Computed values

Within r2SCAN, Pu(SeO3)2 (P2_1/c) is found to have an effective density of valence states at 300 K of 5.3e+20 per cm³, a distance to the next valence band of its spin of 0.00 eV and a distance to the valence top of the other spin of 0.43 eV.